Within DFT (r2SCAN), H_i in amorphous SnO2 (q = -1, hydroxyl site: O coordinated by Sn (2.07 Å), Sn (2.13 Å), next O 1.7 Å away from H) (remark: a learned potential made the glass; this method's wavenumbers just missed their lab check) is found to have a harmonic O-H stretch wavenumber of 3225 cm-1, a O-H bond length of 0.988 Å and a Bader charge of H of 0.64 e.

interstitial hydrogen in amorphous indium tin oxide (In:Sn = 5:1) (q = -1, O–H group with O–In = 2.29, 2.31, 2.40 Å and H···O = 1.52 Å to the next O) was studied in DFT (r2SCAN) (remark: a learned potential made the glass; this method's wavenumbers just missed their lab check), where its harmonic O-H stretch wavenumber equals 2715 cm-1, its O-H bond length equals 1.012 Å and its Bader charge of H equals 0.61 e.

H_i in a-Ga-Sn-Zn-O (Ga:Sn:Zn = 1:2:4) (q = +1, hydroxyl site: O coordinated by Sn (2.04 Å), Zn (2.07 Å), Zn (2.37 Å), next O 1.5 Å away from H) was studied in DFT (r2SCAN) (remark: a learned potential made the glass; this method's wavenumbers just missed their lab check), where its harmonic O-H stretch wavenumber equals 2572 cm-1, its O-H bond length equals 1.027 Å and its Bader charge of H equals 0.64 e.

Within DFT (r2SCAN), H_i in a-In-Ga-Sn-O (In:Ga:Sn = 4:1:1) (q = -1, hydroxyl, r(O–Sn) = 2.15 Å, r(O–In) = 2.21 Å, r(H···O) = 1.87 Å for the next-nearest O) (remark: a learned potential made the glass; this method's wavenumbers just missed their lab check) is found to have a harmonic O-H stretch wavenumber of 3506 cm-1, a O-H bond length of 0.976 Å and a Bader charge of H of 0.60 e.